TMS-functionalized α-cristobalite SiO2(101) with 2.4 O-TMS and 2.4 OH per nm², O atom (in a molecule with no bond to the surface; bonded to C and Si; one of 3 alike) of intact adsorbed Si(nPr)(OMe)3, adsorbed at an areal density of 0.61/nm² by HSE06 ΔSCF on r²SCAN+rVV10 geometries (remark: its lab check passed, but had no case like this; one of several forms of this termination) => core-level O 1s binding energy (from the vacuum level of the adsorbate-free surface, calibrated to one measured line) 537.34 eV, core-level O 1s binding-energy shift (relative to the substrate's own line) 0.11 eV
aminated monoclinic HfO2(001) with 3.8 × 10¹⁴ cm⁻² bridging NH2 and 3.8 × 10¹⁴ cm⁻² bridging OH, O atom (bonded to O, and to Hf of the surface; accepting an H bond from N) of intact adsorbed O3, adsorbed at an areal density of 0.95/nm² by HSE06 ΔSCF on r²SCAN+rVV10 geometries (remark: its lab check passed, but had no case like this; the surface is metastable, as it has a lower form; at best metastable, as a reacted form is lower; a bond of the surface opens) => core-level O 1s binding energy (from the vacuum level of the adsorbate-free surface, calibrated to one measured line) 535.87 eV, core-level O 1s binding-energy shift (relative to the substrate's own line) 1.17 eV
clean amorphous Al2O3 surface, O atom (in C2H5O; bonded to C, and to Al of the surface; accepting an H bond from O) of reacted EtOH (split into C2H5O (on Al) and H (on O)), adsorbed at an areal density of 0.90/nm² by HSE06 ΔSCF on r²SCAN+rVV10 geometries (remark: one small patch, and a learned potential made the glass; other products may be lower) => core-level O 1s binding energy (from the vacuum level of the adsorbate-free surface, calibrated to one measured line) 537.01 eV, core-level O 1s binding-energy shift (relative to the substrate's own line) 0.18 eV